formula; space group; functional; remark; formation energy [eV/atom]
rhombohedral RaMoF6; R-3m; DFT-PBEsol; -; -3.00
rhombohedral Y2IrNi3; R-3m; r2SCAN+rVV10; -; -0.54
tetragonal Nb3Si2; P4/mbm; N12; -; -0.87
rhombohedral LaTaP2; R-3m; DFT (LDA); doubtful: it includes the strain energy of another functional's geometry; -1.11
trigonal RuIr6Ag3; P3m1; DFT (r2SCAN); -; 0.16
tetragonal Zr4RuRh; P4/mmm; MS-B86bl; -; -0.51
Rb2HgSnSe4; I-42m; DFT-PBEsol; -; -0.72
tetragonal URhGa5; P4/mmm; DFT (r2SCAN); -; -0.47
cubic PbSiCl6; Fm-3m; DFT-PBEsol; -; -0.99
monoclinic Pd2Pt2Ni7; C2/m; DFT-PBEsol; -; -0.02
AgPbSBr; P4/nmm; rVV10; -; -0.26
tetragonal RuNi2Al3; P4/mmm; SevenNet-l3i5 (machine-learned potential); -; -0.69
monoclinic Ca2YRuO6; C2/m; SevenNet-0 (machine-learned potential); not the ground state; -2.45
trigonal Ta2SnS2Se4; P3m1; vdW-DF2; -; -0.52
monoclinic C2H4N2NiS4; P21/c; r2SCAN+rVV10; doubtful: it includes the strain energy of another functional's geometry; -0.20
GaGeBi2; Fm-3m; LAK; -; 0.50